Calculated properties

| Compound | Space group | Theory | Shear modulus (Hill average) [GPa] | Young's modulus (Hill average) [GPa] | Elastic constant C11 [GPa] | Elastic constant C12 [GPa] | Elastic constant C13 [GPa] | Elastic constant C33 [GPa] |
|---|---|---|---|---|---|---|---|---|
| ordered Ta₀.₅Nb₀.₅P | P6̄m2, #187 | MACE-MPA-0 (machine-learned potential) | 109.7 | 275.2 | 282.4 | 115.8 | 127.0 | 397.6 |